Calculated properties

1. 4H-SiC (P63mc), C on Si's site next to F on C's site, 4H polytype, charge 0, Cs symmetry: PBEsol at r²SCAN's lattice interatomic distance d_C–C from the defect C, averaged over 3 adjacent C atoms 1.556 Å, d(F–Si) at the defect 1.644 Å